hybrid DFT (HSE06) run on rhombohedral Pd3AuSn2Sb6(0001) surface in R-3, 7.5 Å thick film (remark: doubtful: the k-mesh, or the interpolation on it, may be too coarse) finished: work function = 4.6 eV
MS-PBEl run on trigonal HfNb2C3(10-10) surface in P-3m1, 5.5 Å thick film finished: work function = 4.1 eV
hybrid DFT (HSE06) run on BaZn2Sb2 in Pnma, (010) surface, 6.7 Å film finished: calculated smallest direct gap = 1.154 eV
DFT (PBEsol) run on Pd2Ni2GeSi in P4mm, neutral Ge-on-Pd antisite (next to 4 Ge, 4 Ni, 4 Pd and 1 Si), 24-atom cell finished: density of states within about 0.4 eV of the Fermi level = 0.355 states/eV per atom